Computed values

* hexagonal Sr$_3$CoC$_3$N$_3$ (P6$_3$/m): r²SCAN+rVV10 V/N 17.4 Å3/atom
* tetragonal CoGa$_3$(100) (P4$_2$/mnm), film 15.5 angstroms in thickness: MS2 computed bandgap 0.00 eV; vs observed: bulk CoGa3 (tetragonal, P42/mnm): band gap = 0 eV (a metal, no gap)